Computed values

| Compound | Space group | Case | Functional | Remark | Total magnetic moment per atom [μB/atom] |
|---|---|---|---|---|---|
| CoPt | P4/nmm | (001) surface, 14.4 Å film | MS1 | - | 1.17 |
| PdNi5 | P-3m1 | (10-10) slab, 8.8 Å film | LDA | - | 0.60 |
| CsVS3 | P-1 | - | r2SCAN | - | 0.20 |
| Fe3B | Pnma | (010) surface, 6.5 Å film | PBEsol+SOC | - | 1.58 |
| Mg2NiBr6 | C2/m | - | rVV10 | - | 0.22 |
| Fe2Ir3Zn | P4/mmm | (101) surface, 5.2 Å film | r2SCAN | - | 1.27 |
| gadolinium niobate (GdNbO4) | I41/a | (101) slab, 9.4 Å film | r2SCAN | - | 1.17 |
| SrFeB | P4/nmm | (100) slab, 5.5 Å film | PBEsol | - | 0.23 |
| VMnFeAl | F-43m | (110) surface, 4.0 Å film | PBEsol | doubtful | 0.56 |
| Rb2NaMnH6 | P-3m1 | (11-20) surface, 11.9 Å film | PBEsol | - | 0.20 |
| NiRe2O8 | P-3m1 | sheet, 2 layers | r²SCAN+rVV10 | - | 0.18 |
| Au2FeCoF12 | P-1 | - | LDA+U | - | 0.56 |
| CoPdNi2 | R3m | (11-20) slab, 3.8 Å film | PBEsol | - | 0.92 |
| Gd2SCl4 | C2/c | (001) slab, 10.3 Å film | r2SCAN | - | 2.00 |
| silver nickelate (AgNiO2) | - | (001) slab, about 7 Å thick (on the ordered crystal's own axes), with Na for the outermost Ag | r2SCAN | - | 0.25 |
| MnCo4Ru | Amm2 | - | r2SCAN | - | 1.48 |
| KCoCl3 | - | (10-10) slab, about 12 Å thick (on the ordered crystal's own axes), with Na for the outermost K | HSE06 | - | 0.60 |
| ScCo2 | P63/mmc | (10-10) slab, 8.2 Å film | PBEsol | - | 0.63 |
| NiVO4 | C2/c | (110) surface, 4.5 Å film | r2SCAN | - | 0.17 |
| Fe2Ni3Cu | P4/mmm | (110) surface, 3.5 Å film | PBEsol | - | 1.28 |
| CaCo2As2 | P4/nmm | (100) slab, 4.0 Å film | LDA | - | 0.18 |
| YMn2Ge2 | Fmmm | - | r2SCAN | - | 0.91 |
| TlCdCrCl6 | P312 | (11-20) slab, 9.7 Å film | PBEsol | - | 0.33 |
| Co6Cu | C2/m | (001) surface, 14.7 Å film | PBEsol | - | 1.42 |